According to r2SCAN+SOC, ScVF6 in No. 225 has a net spin moment of 0.25 Bohr magnetons per atom.

According to HSE06, Ni7Ge in No. 225 (+3.6% (001) biaxial strain) has a net spin moment of 0.70 Bohr magnetons per atom.

At the LDA level, Ni3AuSn2 in No. 191 (same cell size and shape as Ni3InSn2) shows a net spin moment of 0.00 Bohr magnetons per atom.

At the r²SCAN level, CoAuCu in No. 156 shows a net spin moment of 0.64 Bohr magnetons per atom.